DFT results

We ran r²SCAN+rVV10 on Sc1 Te4 in P4/mcc, No. 124 and found that its density is 5.91 g/cm³, its energy above competing phases is 67 meV/atom, its cohesive energy is 3.50 eV/atom and its states at Fermi level is 0.36 per eV per atom.
When B4 Mn1 in P21/c, No. 14 is calculated with LDA, the density is 4.72 g/cm³, the energy above competing phases is -91 meV/atom and the states at Fermi level is 0.03 per eV per atom. When B4 Mn1 (C2/m) is measured, the density is 4.45 g/cm³ (X-ray density).
We ran Boltzmann equation in PET-MAD, on a structure that the potential relaxed and DFT didn't on TlCuO in I41/a (temperature: 300) and found that its mean width of the phonons, as a share of their frequency, at 300 K by the Boltzmann equation in a learned potential is 9.56 %.
When Cu1 Li1 Te1 in I-4c2, No. 120 is calculated with HSE06, the calculated least direct gap is 2.02 eV.
We ran derived from AMSET without the carriers' screening of phonons (r²SCAN's bands fitted to HSE06's, with spin-orbit coupling), and from the phonons' Boltzmann equation (r²SCAN) on Co1 Pa1 Pb1 in F-43m, No. 216 (temperature: 900, bands: hse06, carriers: holes, doping: 19) and found that its peak figure of merit with holes at 900 K for the lattice scaled from 300 K is 0.97.
We ran r²SCAN with the gap of HSE06, with independent particles on Al5 As2 Ga1 In1 Sb5 in P1, No. 1 and found that its highest principal refractive index at 1310 nm is 3.36.
When Ca1 Mg1 Te2 in P-3m1, No. 164 is calculated with r²SCAN+rVV10, the volume is 28.9 Å³ per atom.
We ran Boltzmann equation in PET-MAD, on a structure that the potential relaxed and DFT didn't on Mg2 Mo3 O8 in P63mc, No. 186 (temperature: 300) and found that its share of the lattice thermal conductivity that is tunnelling between modes at 300 K by the Boltzmann equation in a learned potential is 2.05 %, its share of the heat-carrying phonons' scattering that is by four-phonon collisions at 300 K by the Boltzmann equation in a learned potential is 2.9 %, its free path beyond which half of the heat is carried at 300 K by the Boltzmann equation in a learned potential is 72.7 nm, its lattice thermal conductivity along a at 300 K by the Boltzmann equation in a learned potential is 20.29 W/(m K), its lattice thermal conductivity along b at 300 K by the Boltzmann equation in a learned potential is 20.29 W/(m K) and its lattice thermal conductivity along c at 300 K by the Boltzmann equation in a learned potential is 9.31 W/(m K).
We ran HSE06 on B1 O6 Sb3 in P21, No. 4 and found that its energy of formation is -1.56 eV per atom.
We ran HSE06+D3 on K2 O1 in P-3m1, No. 164 and found that its calculated least direct gap is 3.11 eV, its density is 2.42 g/cm³ and its energy above competing phases is 122 meV/atom. When K2 O1 (cubic, Fm-3m) is measured, the density is 2.32 g/cm³ (298 K).
We ran Boltzmann equation in PET-MAD, on a structure that the potential relaxed and DFT didn't on Cu1 O4 Re1 in P3121, No. 152 (temperature: 300) and found that its mean width of the phonons, as a share of their frequency, at 300 K by the Boltzmann equation in a learned potential is 39.30 %.
When CaNbO3 in Pnma (wavelength: 633, thickness: 10) is calculated with r2SCAN, the contrast of the reflectance between polarisations at 633 nm is 35 points, the mean absorption of a small sphere in water from 400 to 700 nm is 6.6 μm² per μm³, the mean absorption of a small sphere in water from 700 to 1350 nm is 44.1 μm² per μm³ and the mean ε2 of the transitions between bands from 800 to 2500 nm is 3.3.